RhTlInPb intermetallic (C222_1) was studied in r²SCAN, where its shear modulus equals 24 GPa and its Young's modulus equals 63 GPa.